1. Ir in C2/m, No. 12, neutral nitrogen at an interstitial site (N_i), 27 atoms/cell: optB88-vdW density of states within about 0.4 eV of the Fermi energy 1.008 states/eV per atom
2. Bi2RuLiO6 in P21/c, No. 14: vdW-DF-cx (remark: not the ground state; doubtful: the moment doesn't fit the electron count, so bands are partly filled on this k-mesh) max. atomic spin moment ms 1.601 Bohr magnetons
3. Sn3SiGe in Imma: DFT-PBEsol computed band gap 0.00 eV
4. IrBa4O6 in R-3c, No. 167, substitutional antimony impurity at the iridium site (Sb_Ir), 1 in every 4 substituted: DFT-PBEsol cell spin magnetic moment 2 Bohr magnetons, max. atomic spin moment ms 0.438 Bohr magnetons
5. Nb2RbCsN4 in F-43m, No. 216: DFT-HSE06 theoretical density 4.428 g/cm^3, average nearest-neighbor distance ⟨dNN⟩ 2.351 Å, unit cell dimension a 8.838 Å, mean bond length at the Nb site for 4-fold coordination 1.914 Å
6. SnNiIn in F-43m, No. 216, neutral indium-on-nickel antisite (In_Ni), 24-atom simulation cell, with respect to the elemental phases: DFT-r2SCAN E_form 1.88 eV
7. Mg2CdHg4Te7 in Cm, neutral Hg vacancy (site 1 of 4), 42-atom cell: DFT-HSE06 computed E_gap (HOMO-LUMO) 0.000 eV
8. HgNO3I in Pnma, No. 62, 2D sheet, 2 ML: rVV10 computed lowest direct band-gap energy E_dir 2.107 eV
9. ZrTi4NbN6 in P3m1, neutral Zr-on-Ti antisite (site 1 of 4), 48-atom cell, from the pure elements: PET-OMat-S (machine-learned potential) (remark: doubtful: the cells may differ in a second way, such as a distortion that only some of them made, so their differences needn't come from the stated change) E_form 0.04 eV
10. VTiNb2S6O2 in C2/m, No. 12: DFT-HSE06 (remark: doubtful: it includes the strain energy of another functional's geometry) ΔHf -1.44 eV/atom
11. AgY2Se(001) in Cmcm, No. 63, 6.2 Å thick layer: DFT-PBEsol density of states within about 0.2 eV of the Fermi energy 0.847 states/eV per atom
12. AlGaFe2 in Fm-3m, No. 225, neutral aluminum-site vacancy (V_Al), 32 atoms/cell: HLE17 density of states within about 0.4 eV of the Fermi energy 0.755 states/eV per atom, electron spin polarization in an energy window around EF -59.17 %, max. atomic spin moment ms 2.542 Bohr magnetons
13. VLaO4(001) in I41/a, No. 88, 14.8 Å thick layer: DFT-HSE06 average nearest-neighbor distance ⟨dNN⟩ 1.829 Å, distance between the top and bottom atomic planes of the slab 13.66 Å, minimum nearest-neighbour distance 1.671 Å
14. NiPt2Fe3(010) in C2/m, No. 12, 7.9 Å thick layer: HSE12s work function φ 4.18 eV
15. Cu3AsSe4 in Pmn21, (010) surface, 13.4 Å film: DFT-PBEsol γ_surf 0.31 J m-2
16. LiAu2PO4 in I-4, No. 82: r2SCAN+D4 density of states within about 0.4 eV of the Fermi energy 0.392 states/eV per atom
17. BiCuPd6 in P4/mmm, No. 123, substitutional antimony impurity at the bismuth site (Sb_Bi), 1 in every 4 substituted: DFT-r2SCAN unit cell dimension a 4.029 Å, lattice parameter c 7.670 Å, average bond length at the dopant site (12 nearest neighbors) 2.823 Å, relative change in mean atomic volume -0.800 %
18. MgCaBa3(010) in Cmcm, No. 63, 12.1 Å thick layer: MACE-MPA-0 (machine-learned potential) γ_surf 0.18 J m-2
19. CsIF in I4/mmm, No. 139: PBEsol+D3 elastic stiffness constant C13 13.88 GPa, elastic stiffness constant C33 65.08 GPa, elastic stiffness constant C44 2.22 GPa, Hill-averaged Poisson ratio 0.359, polycrystalline P-wave velocity 2.448 km/s, shear sound speed (polycrystalline) 1.149 km/s
20. Sn3TaS7Se in P3m1, No. 156, substitutional antimony impurity at the tantalum site (Sb_Ta), 1 in every 4 substituted: rev-vdW-DF2 (remark: doubtful: it includes the strain energy of another functional's geometry) substitutional energy 1.54 eV
21. AlAgS2 in P3m1, No. 156, substitutional cobalt impurity at the silver site (Co_Ag), 25% Co-doped: DFT-PBEsol cell spin magnetic moment 2 Bohr magnetons, max. atomic spin moment ms 1.703 Bohr magnetons
22. Zr3V2C5 in R-3m, neutral Zr vacancy (site 1 of 2), 40-atom cell, from the pure elements: DFT-HSE06 (remark: doubtful: it includes the strain energy of another functional's geometry) E_form 8.82 eV
23. Sc6RuGe2 in P-62m: DFT-PBEsol elastic stiffness constant C33 127.9 GPa, elastic stiffness constant C44 63.33 GPa, Hill-averaged Poisson ratio 0.269, polycrystalline P-wave velocity 5.674 km/s, shear sound speed (polycrystalline) 3.189 km/s, Debye temperature ΘD from the average sound velocity 390.4 K
24. TaMnPt2 in P4/mmm, neutral Mn vacancy, 32-atom cell: DFT-r2SCAN mean radial shift ⟨Δr⟩ of the defect's first neighbours (negative if inward) -0.015 Å, largest atomic shift in the host crystal 0.048 Å
25. SnNiPdZr(110) in F-43m, No. 216, 9.1 Å thick layer: DFT-HSE06 (remark: doubtful: it includes the strain energy of another functional's geometry) γ_surf 1.54 J m-2
26. NiSe, film, in (110) orientation,, thickness ≈ 9 Å: DFT-r2SCAN density of states within about 0.2 eV of the Fermi energy 0.848 states/eV per atom
27. NiYB4 in I4/mmm, No. 139, neutral yttrium-site vacancy (V_Y) (site 2 of 2), 24-atom simulation cell, with respect to the elemental phases: DFT-HSE06 (remark: doubtful: it includes the strain energy of another functional's geometry) E_form 5.27 eV
28. arsenopyrite-type RhP2 in P21/c, No. 14: SevenNet-l3i5 (machine-learned potential) atomic volume 15.3 A^3/atom
29. Ag3CsSe2 in C2/m, No. 12, neutral selenium-site vacancy (V_Se) (site 2 of 2), 36-atom simulation cell, with respect to the elemental phases: r2SCAN-L (remark: doubtful: it includes the strain energy of another functional's geometry) E_form 1.63 eV
30. Sn2Sc3LaSr2O12 in R3, No. 146: DFT-HSE06 theoretical density 5.572 g/cm^3, average nearest-neighbor distance ⟨dNN⟩ 2.117 Å, unit cell dimension a 5.634 Å, lattice parameter c 28.57 Å, mean bond length at the La site for 6-fold coordination 2.455 Å, mean bond length at the Sc site for 6-fold coordination 2.137 Å
31. Hf4Se5Te3 in Pm, No. 6, neutral tellurium interstitial (Te_i), 24 atoms/cell: r2SCAN+D3(BJ) largest atomic shift in the host crystal 1.318 Å
32. RuAg2Br6 in R-3, No. 148, 2D sheet, number of layers: 1: rVV10 work function φ 6.15 eV